Simulation summary

With HSE03, we obtain for AlAs a computed E_g of 2.0 eV. Measurements on it find a band gap of 2.16 eV (298 K).
With PBE0@PBE, we obtain for Y2O3 [Pccn] a computed E_g of 5.5 eV. Experimentally, Y2O3 (Ia-3) has a band gap of 5.6 eV (approximate value).
Calculations on TiVO4 [No. 7] with r2SCAN+D3(BJ)-ATM yield a computed E_g of 0.0 eV.
With r2SCAN+D3(BJ), we obtain for a sheet of SbGaSe2Te [R3m] (3 layers) a computed E_g of 0.0 eV.
Calculations on the (010) face of AuCuSn8 [No. 21] (t_film = 11.7 Å) with GGA-PBE yield a computed E_g of 0.0 eV.
With HSE06@PBE, we obtain for the (100) face of K2HgO2 [No. 139] (t_film = 7.8 Å) a computed E_g of 2.7 eV.
Calculations on zinc blende GaN with optB86b-vdW yield a computed E_g of 1.8 eV. Measurements on it find a band gap of 3.3 eV (zincblende, 0 K, direct).
With r²SCAN, we obtain for AlIn3P2O10 [No. 1] a computed E_g of 3.0 eV.
With HSE, we obtain for PtSnS [No. 198] a computed E_g of 1.2 eV.
Calculations on the (0001) face of low quartz (SiO2) (t_film = 7.4 Å) with HSE03 yield a computed E_g of 4.8 eV. In experiments on bulk SiO2 (quartz, P3121), the band gap is 9.0 eV (approximate).
Calculations on the (100) face of LiFeAs [No. 129] (t_film = 7.6 Å) with revPBE yield a computed E_g of 0.0 eV.
Calculations on W6C5 [C2/m] with r2SCAN+rVV10 yield a computed E_g of 0.0 eV.